Calculated properties

formula	symmetry	method	remark	result
hexagonal La3Pd3Au2	P-62m	r2SCAN meta-GGA	-	formation energy -0.92 eV per atom
NbNi8	I4/mmm	r2SCAN meta-GGA	-	mean Bader basin volume (Nb) 11.8 Å³; mean Bader basin volume (Ni) 11.1 Å³
rhombohedral AlSe	R3m	r2SCAN+rVV10	-	energy above hull 11 meV/atom; cohesive energy 4.04 eV/atom; density 3.52 g/cm³
Rb2KTmF6	C2/m	r2SCAN shifted to the HSE06 gap	4f levels left out	onset of direct absorption at 1 per μm 8.67 eV; calculated onset above band gap 0.16 eV; onset of direct absorption at 10 per μm 9.54 eV; direct absorption at 589 nm 0.00 per μm; efficiency of an ideal solar cell 0.5 μm thick by direct absorption 0.0 %
rhombohedral Ti3TaFe8	R3m	r2SCAN meta-GGA	-	shear modulus 99.2 GPa; Young's modulus 246 GPa; Poisson ratio 0.24; density 8.04 g/cm³; hydrostatic bulk modulus 159 GPa; universal anisotropy index 0.17
triclinic TaS2BrCl	P-1	r2SCAN+rVV10 shifted to the HSE06 gap	-	refractive index at long wavelengths 2.39; electronic permittivity 5.69; refractive index at 589 nm 2.51; birefringence at long wavelengths 0.188; birefringence at 589 nm 0.252; onset of direct absorption at 1 per μm 2.73 eV
CuSiF6·4H2O	P21/c	r2SCAN+U+rVV10	-	electrons per atom (filled shells, Cu 3d) 9.2; band centre from the valence band top (filled shells, Cu 3d) -2.54 eV; electrons per atom (filled shells, H 1s) 0.3; band centre from the valence band top (filled shells, H 1s) -6.85 eV; electrons per atom (filled shells, Si 3p) 0.6; band centre from the valence band top (filled shells, Si 3p) -5.00 eV
triclinic Mn2(CO3)3	P1	r2SCAN+U shifted to the HSE06 gap	-	calculated onset above band gap 0.03 eV; onset of direct absorption at 10 per μm 2.45 eV; direct absorption at 589 nm 0.00 per μm; efficiency of an ideal solar cell 0.5 μm thick by direct absorption 14.0 %
monoclinic La5Te5S	C2/m	r2SCAN+rVV10	-	states at the Fermi level 0.46 per eV per atom
C8H4N8Tl2	C2/c	r2SCAN+rVV10	-	elastic constant (C11) 23.5 GPa; elastic constant (C12) 15.2 GPa; elastic constant (C13) 28.3 GPa; elastic constant (C22) 22.8 GPa; elastic constant (C23) 20.9 GPa; elastic constant (C33) 53.4 GPa
Hf10Ga3Sb3	P-62m	r2SCAN meta-GGA	-	unscreened plasma energy of free electrons 2.66 eV; least unscreened plasma energy over polarisations 2.25 eV; lowest plasmon 18.09 eV; sunlight absorbed by an opaque piece 47 %; daylight through a 10 nm film 23 %; width of hyperbolic range 0.00 eV
tetragonal La4Bi2O	I4/mmm	r2SCAN+rVV10	-	bulk modulus 66 GPa